Calculated properties

At the r²SCAN+U level, the lanthanum lutetium vanadium oxide LaLuV2O6 (P2_1) shows a shear modulus of 61 GPa and an elastic modulus (E) of 166 GPa.
At the DFT (r2SCAN) level, Ir2Au3 intermetallic (R-3m) shows a calculated bandgap energy of 0.00 eV.
According to DFT (r2SCAN), Fe3CoAl4 (I4/mmm) (remark: the magnetic order is undecided) has a total magnetic moment per atom of 0.41 Bohr magnetons per atom.
At the DFT (r2SCAN) level, the (110) surface of Co3Zn (Fm-3m) shows a surface energy per unit area of 2.02 J/m2.
According to DFT (r2SCAN), the manganese palladium copper nitride Mn4Pd2Cu2N (I4/mmm) has a total magnetic moment per atom of 0.07 Bohr magnetons per atom.
At the r²SCAN+rVV10 level, LaGeNbSe5 (P1) shows an average volume per atom of 26.4 Å³/atom.
At the DFT (r2SCAN) level, Mn2Co3Be20Al5 (I-4m2) shows an E_f of -0.26 eV atom⁻¹.
According to r²SCAN+rVV10, the strontium manganese phosphide SrMn2P2 (I4/mmm) has a largest atomic magnetic moment of 3.60 Bohr magnetons, a μ0M of 0.00 T and an energy by which FM order is favored over the best competing order of -441 meV per magnetic atom.
According to r²SCAN+rVV10, MoNbO5F (Pm) has a shear modulus of 47.6 GPa and an elastic modulus (E) of 113 GPa.
At the PET-MAD, harmonic, on a structure that the potential relaxed and DFT didn't level, HfIn2GeTe6 (P-3) shows a wavenumber of the lowest-lying q = 0 optical phonon computed with an ML potential (negative for an unstable mode) of 7 cm⁻¹, a highest Γ-point phonon frequency without LO-TO splitting (machine-learning potential) of 283 cm⁻¹, a minimum phonon frequency over cell-doubling q-points with a machine-learned interatomic potential (negative values denote imaginary frequencies) of 4 cm⁻¹, a most negative phonon frequency (MLIP, 0 if no imaginary modes) of 0 cm⁻¹, a maximum phonon frequency (machine-learning potential) of 283 cm⁻¹ and an average phonon frequency from a machine-learning interatomic potential of 110 cm⁻¹.
According to DFT (r2SCAN), Cu5Si2S (P-1) has an average volume per atom of 14.0 Å³/atom.
At the r²SCAN+DMFT at 1200 K with a fixed double counting, paramagnetic level, the iron gallium germanide Fe6GaGe (Fm-3m) (double counting: fixed, kelvin: 1200) shows a paramagnetic DMFT band gap of 0.0 eV and a largest long-lived local moment along one axis in paramagnetic DMFT of 1.74 Bohr magnetons.
At the r²SCAN+rVV10 level, the titanium ruthenium sulfide TiRuS3 (P-1) shows a total magnetic moment per atom of 0.00 Bohr magnetons per atom.
At the hybrid DFT (HSE06) level, lithium pertechnetate (F-43m) shows a calculated bandgap energy of 5.07 eV.
According to DFT (PBEsol), the (311) face of TiW2Co intermetallic (Fm-3m) has a surface energy per unit area of 2.63 J/m2.
At the DFT (r2SCAN) level, Ti2NiPd (Pmm2) shows an E_f of -0.41 eV atom⁻¹.
According to r²SCAN+U+rVV10, CoSnF7 (C2221) has an E_f of -2.39 eV atom⁻¹.
At the DFT (r2SCAN) level, the strontium thorium hydride Sr2Th4H13 (Pmmm) shows a bulk modulus B of 77 GPa.
At the DFT (r2SCAN) level, the tantalum niobium oxide Ta2NbO8 (P-1) shows an E_hull (compound itself excluded from the hull) of 42 meV atom⁻¹.
At the DFT (r2SCAN) level, Ba2WPN5 (P21/m) shows a ρ of 5.61 g cm⁻³, an E_hull (compound itself excluded from the hull) of 23 meV atom⁻¹ and a cohesive energy of 5.36 eV atom⁻¹.
At the DFT (r2SCAN) level, V3Fe3Sn4 intermetallic (C2/m) shows an E_f of 0.00 eV atom⁻¹.
At the DFT (r2SCAN) level, the (112) face of FePd2Au intermetallic (I4/mmm) shows a work function of 4.84 eV.
According to DFT (r2SCAN), the (001) surface of GaAsSe (Pm) (remark: perhaps lowered by a distortion) has a surface energy per unit area of 0.36 J/m2.
According to DFT (r2SCAN), the (100) face of potassium beryllium phosphide KBe4P3 (P-43m) has a surface energy per unit area of 0.54 J/m2.